DFT results

Task: estimate the PBEsol on rescaled r2SCAN geometries result for a freestanding 0.62 nm thick membrane with (010) surface orientation, made of orthorhombic TiSi2 [Fddd] (with a the shortest axis and c the longest, 9 atomic layers, both faces Si-terminated and cut 0.72 Å above the next Ti layer, with 4.9 O atoms/nm² adsorbed in an ordered layer on the top face) (remark: not checked against measurements).
Answer: adsorption energy per O atom relative to ½ O2 (negative = bound, no ZPE) -3.96 eV